{"formula": "initially clean a-InGaZnO4 after O → 2 F exchange at 0.9 O sites per nm²", "case": "reaction O(surface) + F2(g) → 2 F(surface) + 1/2 O2(g), cell area 1.16 nm²", "xc": "r²SCAN+rVV10", "remark": "not checked against measurements; one patch of a glass that a learned potential made", "mean reaction energy (from zero up to this coverage) [eV]": -5.33}
{"formula": "CH2CH + O → CH2C + OH reaction with all species adsorbed on Mo(321)", "xc": "harmonic transition-state theory on optB88-vdW//rev-vdW-DF2", "remark": "the same calculation in rev-vdW-DF2 missed its lab check on barriers", "log10 of the forward rate constant in s⁻¹ (200 °C, per site at unit coverages)": 1.4, "log10 of the forward rate constant in s⁻¹ (300 °C, per site at unit coverages)": 3.5, "log10 of the forward rate constant in s⁻¹ (400 °C, per site at unit coverages)": 5.0, "log10 of the backward rate constant in s⁻¹ (300 °C, per site at unit coverages)": 5.2}
{"formula": "isolated Au adatom on Ti(0001)", "case": "not reacted with the substrate", "xc": "GGA-PBEsol", "remark": "the same calculation in r2SCAN+rVV10 missed its lab check; the program warned about an electronic state; the slab's magnetism may be an artefact", "binding energy against the free atom (positive if bound) [eV]": 4.69}
{"formula": "C-precovered Ir(111) (3.9 C per nm²) with adsorbed CH2", "case": "A = 1.03 nm²", "xc": "rev-vdW-DF2", "remark": "this method missed its lab check on clean surfaces; an adsorbed state may be short-lived; the search may have missed a lower arrangement of the layer", "formation energy (against CH4(g) and H2(g)) [eV]": 0.93, "change in adsorption energy from the clean surface (positive if weaker) [eV]": 0.28}
{"formula": "doubly H-occupied O vacancy in amorphous indium zinc oxide (In/Zn = 1/1)", "case": "avg. over sites", "xc": "HSE06 (relaxed in HSE06) + transition-state theory with r²SCAN prefactors", "remark": "a learned potential made the glass; not checked against measurements; a larger cell would probably lower r2SCAN's barrier at most sites", "log10 of the lowest-barrier hop's rate per second (charge 0, from two H on metals to H2, at 100 °C)": -3.4, "log10 of the lowest-barrier hop's rate per second (charge 0, from two H on metals to H2, at 250 °C)": 1.2, "log10 of the lowest-barrier hop's rate per second (charge 0, from two H on metals to H2, at 400 °C)": 3.8}
{"formula": "I–Re pair (neutral atoms, isolated)", "case": "lowest-energy state found, separate α and β spatial orbitals", "xc": "scalar-relativistic r²SCAN", "net number of unpaired spins (0.4 Å apart)": 0.00, "net number of unpaired spins (0.5 Å apart)": 2, "net number of unpaired spins (0.7 Å apart)": 2, "net number of unpaired spins (0.8 Å apart)": 2, "net number of unpaired spins (0.9 Å apart)": 2, "net number of unpaired spins (1 Å apart)": 2}
{"formula": "fluorinated monoclinic ZrO2(-111), with 18.0 F per nm²", "case": "reaction Zr* + 4 F* + 2 HBr(g) → Zr vacancy + ZrF2Br2(g) + 2 HF(g) at a top Zr atom (originally bonded to already come out onto the surface, 6.4 Å from its site, and has 6 F), in a rebuilt form of the surface, 1.33 nm² cell", "xc": "HSE06-D3(BJ)//r²SCAN+rVV10", "remark": "r2SCAN+rVV10 missed its lab check on which materials etch; the surface has many rebuilt forms, and lower ones may exist; the surface is metastable, as it has a lower form", "overall reaction energy per atom removed [eV]": 2.70}
{"formula": "gaseous NbF5(OH2)", "xc": "PBE0-D3(BJ)", "shortest Nb-F distance (centre to ligand) [Å]": 1.831, "longest Nb-F distance (centre to ligand) [Å]": 1.875, "Nb-O distance (centre to ligand) [Å]": 2.292, "intrinsic atomic orbital charge on the central Nb [e]": 2.17, "Bader charge on the central Nb [e]": 3.15}
{"formula": "Ru(0001) slab with an ordered (2×2) overlayer of O adatoms in threefold hcp positions (¼ monolayer)", "case": "O atom (bonded to H and C; donating an H bond to O) of intact adsorbed EtCOOH, adsorbed at an areal density of 0.99/nm²", "xc": "PBEsol ΔSCF on r²SCAN+rVV10 geometries", "remark": "its lab check passed, but had no case like this", "core-level O 1s binding energy (from the Fermi level, calibrated to one measured line) [eV]": 533.20}
{"formula": "Rh_W point defect in suspended monolayer 2H-WS2", "xc": "HSE", "remark": "such sites, shapes and spins missed their lab check", "net spin moment (charge 0) [μB]": 1, "distance from the Rh atom to its nearest neighbour, S (charge 0) [Å]": 2.27, "Bader charge of the Rh atom (charge 0) [e]": 0.31, "net spin moment (charge -1) [μB]": 0.0, "distance from the Rh atom to its nearest neighbour, S (charge -1) [Å]": 2.28, "Bader charge of the Rh atom (charge -1) [e]": 0.31}
{"formula": "perovskite-phase SrHfO3 with 2 niobium substituted for hafnium and 1 strontium vacancy for every 8 formula units", "case": "relaxed to zero stress, lowest-energy configuration sampled, SG P1", "xc": "r²SCAN+rVV10", "remark": "not checked against measurements", "calculated band gap [eV]": 3.67}
{"formula": "hydrolysis of the Si–C bond of Si(OH)2F-CH3 (a low-k organosilicate cluster model) in aqueous solution", "case": "3 additional explicit water molecules, pure water, direct pathway without an adduct", "xc": "DLPNO-CCSD(T)/CBS//B3LYP-D4 plus ωB97M-V/SMD solvation", "remark": "this method missed its lab check", "Gibbs energy barrier at 25 °C (largest rise from the reactants or any minimum reached first) [kJ/mol]": 197.8, "log10 of the Eyring rate per bond in s⁻¹ (25 °C, in pure water)": -21.9}
{"formula": "amorphous In-Ga oxide (In:Ga = 1:1)", "case": "O atom (neighbours Ga at 1.88 Å (which has 4 O), In at 2.21 Å (6 O), In at 2.22 Å (6 O), In at 2.36 Å (6 O)), defect-free, quenched sample 3, 1 eV broadening, energy scale calibrated to ZnO's measured peak", "xc": "LAK with a full core hole on r²SCAN geometries", "remark": "not checked against measurements; a learned potential made the glass", "peak cross-section of the O K-edge absorption (1st of 2 peaks) [Mb]": 1.54, "peak cross-section of the O K-edge absorption (2nd of 2 peaks) [Mb]": 0.80}
{"formula": "amorphous indium-zinc oxide (5:1 In:Zn)", "case": "O atom (bonded to 1 In and 2 Zn; 3.29 Å from the defect) at interstitial H (charge +1; as a hydroxyl; nearest metals Zn at 2.6 Å, In at 2.7 Å, Zn at 2.8 Å, In at 2.9 Å and In at 3.2 Å)", "xc": "r²SCAN", "remark": "such values missed their lab check; a learned potential made the glass", "quadrupole coupling C_Q of ¹⁷O [MHz]": 5.32, "field-gradient asymmetry η": 0.53}
{"formula": "a 4-atom Ag cluster on hydroxylated α-Al2O3(0001), with 15.3 bridging OH per nm²", "case": "unreacted with the surface", "xc": "HSE06+D3(BJ)//r²SCAN+rVV10", "remark": "the same calculation in r2SCAN+rVV10 missed its lab check; the flat form isn't level", "energy of the heaped or upright form less the flat-lying form [eV]": -0.07}
{"formula": "Kr–Sn pair (neutral atoms, isolated)", "case": "lowest state found, referenced to the free atoms", "xc": "scalar-relativistic ωB97M-V", "remark": "not checked against measurements", "interaction energy (2.2 Å apart) [eV]": 2.555, "interaction energy (2.4 Å apart) [eV]": 1.161, "interaction energy (2.6 Å apart) [eV]": 0.478, "interaction energy (2.8 Å apart) [eV]": 0.152, "interaction energy (3 Å apart) [eV]": 0.006, "interaction energy (3.25 Å apart) [eV]": -0.057}
{"formula": "dissociation of AlFCl into AlCl and F in the gas phase", "xc": "CCSD(T)//ωB97X-D3(BJ)", "remark": "not checked against measurements", "bond dissociation energy at 0 K [eV]": 4.63}
{"formula": "gas-phase dissociative ionization e⁻ + MoCl5(OMe2) → MoCl4(OMe2)⁺ + Cl + 2 e⁻", "xc": "ωB97M-V//ωB97X-D3(BJ)", "remark": "not checked against measurements", "thermochemical threshold energy at 0 K [eV]": 9.97}
{"formula": "dissociation of adsorbed CH3F into adsorbed CH3 and F on Rh(111)", "xc": "rev-vdW-DF2", "remark": "not checked against measurements", "reaction energy (each species adsorbed separately) [eV]": -0.42}
{"formula": "4H-carborundum", "sg": "P63mc", "case": "As-O pair (As_Si–O_C), 4H polytype, charge +2, spin 1/2, on the hexagonal site of C and the quasi-cubic site of Si, about Cs symmetry, nucleus: C with 3 Si at 1.89 to 1.91 Å and 1 As at 1.90 Å, 1.9 Å from the atom with the most spin, mean of 2 alike", "xc": "r²SCAN on HSE06 geometries", "remark": "in a test radical the isotropic part was over 25% off the all-electron value", "isotropic ¹³C hyperfine coupling a [MHz]": 16.1, "axial ¹³C hyperfine coupling b (A∥ = a + 2b) [MHz]": 8.34}
{"formula": "Σ75 (7-51)[11-2] symmetric tilt grain boundary in fcc Al", "xc": "r²SCAN", "remark": "this method missed its lab check", "grain boundary energy [J/m²]": 0.559, "excess volume per area [Å]": 0.31}
{"formula": "*SiBr2I2 → *SiBrI2 + *Br on NbSi2(10-12) (Si-terminated)", "xc": "harmonic transition-state theory on RPBE//rev-vdW-DF2", "remark": "further bonds break past the saddle", "log10 of the backward rate constant in s⁻¹ (300 °C, per site at unit coverages)": 0.8, "log10 of the reaction probability per collision from the gas (300 °C)": -9.2}
{"formula": "O vacancy near the interface of monoclinic HfO2(001) on amorphous SiO2", "case": "1.7 Å into the monoclinic HfO2 from interface 2, at a site bonded to 3 Hf, Fermi level at the VBM of monoclinic HfO2, against O2 molecules", "xc": "HISS", "remark": "one site in one model; not checked against measurements", "formation energy (charge +1) [eV]": 2.28, "formation energy (charge 0) [eV]": 7.06, "formation energy (charge -1) [eV]": 13.41, "formation energy (charge -2) [eV]": 19.70}
{"formula": "gas-phase electron-impact dissociative ionization C2F4 + e⁻ → F⁺ + C2F3 + 2e⁻", "case": "parent molecule: tetrafluoroethylene", "xc": "r²SCAN-D4//ωB97X-D3(BJ)", "thermochemical threshold energy at 0 K [eV]": 22.83}
{"formula": "surface-bound Al(2,4-pentanedionate)Cl2 on IrAl (110), Al/Ir-terminated", "case": "acac: acetylacetonate", "xc": "optB88-vdW//rev-vdW-DF2", "remark": "the same calculation in rev-vdW-DF2 missed its lab check; some starts fell apart, so it may be short-lived", "adsorption energy (negative if bound) [eV]": -1.79, "formation energy (against Al(s), CH4(g), H2O(g), HCl(g) and H2(g)) [eV]": -1.11}
{"formula": "Ti-segregated Mo(110)/wz-AlN(000-1) coincidence interface, N-terminated", "case": "interfacial solute density of one atom per 0.84 nm², 6:5 surface cells in coincidence at 19.5°, AlN side strained by 1.4% and -0.6%", "xc": "RPBE", "remark": "not checked against measurements; an idealized interface, with no sites tried inside the AlN", "segregation energy from a substitutional site in bulk Mo (negative if bound) (most stable site) [eV]": -0.56}
{"formula": "reaction of WOF4 with N2H4 to form WO(NH2NH)F3 and HF in the gas phase", "xc": "PBE0-D3(BJ)//ωB97X-D3(BJ)", "remark": "the same calculation in ωB97M-V missed its lab check on transition metals' reaction enthalpies", "reaction enthalpy at 298 K [kJ/mol]": 11.4}
{"formula": "N–Y pair (neutral atoms, isolated)", "case": "lowest-energy state found, separate α and β spatial orbitals", "xc": "scalar-relativistic PBE0", "remark": "unlike r2SCAN's", "net number of unpaired spins (0.8 Å apart)": 0.00}
{"formula": "the gas-phase dissociation Zr(NEt2)4⁺ → Zr(NEt2)3 + NEt2⁺ (rearranged)", "xc": "ωB97M-V//ωB97X-D3(BJ)", "remark": "not checked against measurements", "dissociation energy at 0 K [eV]": 2.28}
{"formula": "gallium(III) phosphide", "sg": "F-43m", "case": "Sb on P's site at the intrinsic stacking fault on (111), charge state 0", "xc": "r²SCAN (VASP)", "remark": "not checked against measurements", "segregation energy (on the site nearest the fault plane, negative if bound) [eV]": -0.042}
{"formula": "a C dangling bond (backed by three Si) near the interface of SiO2 on the polar faces of 4H-SiC (model 4)", "case": "0.8 Å into the 4H-SiC from interface 2, the C face, (000-1), of 4H-SiC against SiO2, total charge 0, reaction: C• + H2 → C-H + H", "xc": "r²SCAN+rVV10", "remark": "one path at one site in one model; the products have a lower arrangement; the same calculation in HSE06 missed its lab check", "energy of the final state relative to the neutral dangling bond alone and H2 in the gas [eV]": 0.47}
{"formula": "elemental silicon", "case": "Tc interstitial defect (Tc_i), charge -1, spin 1, about Td symmetry, nucleus: Si with 4 Si at 2.35 to 2.36 Å, 4.49 Å from the atom with the most spin, mean of 12 alike", "xc": "HSE", "remark": "sensitive to the k-mesh; the isotropic part lacks core polarization", "isotropic ²⁹Si hyperfine coupling a [MHz]": -11.7, "axial ²⁹Si hyperfine coupling b (A∥ = a + 2b) [MHz]": -0.37}